DFT results

r2SCAN+rVV10 run on LaGaBi2 (P6/mmm), (20-21) slab finished: γ_surf = 0.8 J m-2
r2SCAN run on Hf3SnO8 (P1), (001) slab finished: γ_surf = 1.5 J m-2
r2SCAN run on CaAuIn (Pnma), (100) slab finished: γ_surf = 0.9 J m-2
r2SCAN run on Y4Mg3O9 (R32), (02-27) slab finished: γ_surf = 1.1 J m-2
r2SCAN run on Ti8W7 (P42/mnm), (100) surface finished: γ_surf = 2.5 J m-2
r2SCAN run on Mn3FeSi4 (R3), (2-1-13) slab finished: γ_surf = 2.0 J m-2
r2SCAN run on L1₀-ordered AgAu, (001) slab finished: γ_surf = 1.1 J m-2
r2SCAN run on Ti2GaGe3 (C222), (011) slab finished: γ_surf = 1.3 J m-2